Calculated properties

- thermal ALD of Mo3Si on Si-terminated Mo3Si(110) from MoO2Cl2, then SiH4, then H2, doses: 10 Pa for 2 s then 100 Pa for 10 s then 100 Pa for 10 s, with 5 s purges: a mean-field microkinetic model on optB88-vdW//rev-vdW-DF2 (worse than guessing on published processes) (remark: this model missed its lab check; some by-products' volatility is assumed; saturation is unsure, as dense layers rebuild the surface; self-limited growth, off the film's composition, with solid SiO2 favoured) net Mo growth per cycle (300 °C) 0.46 atoms/nm², net Si growth per cycle (300 °C) 0.93 atoms/nm², net Mo growth per cycle (400 °C) 1.6 atoms/nm², net Si growth per cycle (400 °C) 3.3 atoms/nm²
- thermal ALD of Mo on Mo(111) from Mo((CH3)3CN)2(N(CH3)2)2, then O3, doses: 10 Pa for 2 s then 100 Pa for 10 s, with 5 s purges: a mean-field microkinetic model on RPBE//rev-vdW-DF2 (worse than guessing on published processes) (remark: this model missed its lab check; the model has no sink for the precursor's carbon, so any that stays limits growth; saturation is unsure, as dense layers rebuild the surface; no growth of Mo, with solid Mo4O11 favoured; that may be false, as this functional puts deposition too far uphill) net Mo growth per cycle (100 °C) 0.00 atoms/nm², net Mo growth per cycle (200 °C) 0.00 atoms/nm², net Mo growth per cycle (300 °C) 0.00 atoms/nm², net Mo growth per cycle (400 °C) 0.00 atoms/nm²
- thermal ALD of MoSi2 on Si-terminated tetragonal MoSi2(112) from MoF5, then SiCl4, then H2, doses: 10 Pa for 2 s then 100 Pa for 10 s then 100 Pa for 10 s, with 5 s purges: a mean-field microkinetic model on RPBE//rev-vdW-DF2 (worse than guessing on published processes) (remark: this model missed its lab check; growth from the precursor alone may be false; saturation is unsure, as dense layers rebuild the surface; etching; that may be false, as this functional puts deposition too far uphill) net Mo growth per cycle (400 °C) -0.40 atoms/nm², net Si growth per cycle (400 °C) -0.81 atoms/nm²